compound  space group  system  theory  distance from the Na atom to its nearest neighbour, S (charge -1) [Å]  displacement of the Na atom from the lattice site (charge -1) [Å]
Ge4Se3S  P-1  Na on the Ge site, chemically ordered alloy, 2i lattice site, coordination shell of 1 S and 2 Se with mean radius 2.53 Å  hybrid DFT (HSE06)  2.80  0.33